zinc-blende ZnS, +1.2% biaxial strain parallel to (001) / DFT (LDA) / average electron effective mass 0.17 m_e; vs experiment: unstrained ZnS (zincblende, F-43m): electron mass = 0.3 m_e (298 K)
BaCaHf2O6 [I-42m], on the lattice of SrCaHf2O6 / DFT-r2SCAN / average electron effective mass 1.10 m_e
SnHfS₃O [Cm, No. 8], under uniaxial strain of +3.6% in the [010] direction, other dimensions fixed / DFT-r2SCAN / average electron effective mass 0.43 m_e
SnTiS₄ [P-3m1, No. 164], +2.4% biaxial strain parallel to (0001) / optB86b-vdW / average electron effective mass 0.79 m_e
InB3N4 [Imm2] / r2SCAN+D3(BJ) (remark: doubtful: the gap is so narrow that the bands may be inverted) / average electron effective mass 0.66 m_e
Hg₃K₂Ge₂Te₈ [C2, No. 5] / DFT-PBE / average electron effective mass 0.50 m_e
W₂S₃Te [Pmc2₁, No. 26], -3.6% strain applied along the [100] axis / DFT-PBE (remark: doubtful) / average electron effective mass 0.47 m_e
Zr₂SSe₃, 2D slab / DFT-PBE / average electron effective mass 0.32 m_e